hybrid DFT (HSE06) gives Fe<sub>7</sub>Si in I4/mmm (remark: doubtful: it includes the strain energy of another functional's geometry) an energy of formation of -0.01 eV per atom. MACE-MPA-0 (machine-learned potential) predicts that BaCu<sub>2</sub>SnS<sub>4</sub> in P3<sub>1</sub>21 has an energy of formation of -0.81 eV per atom.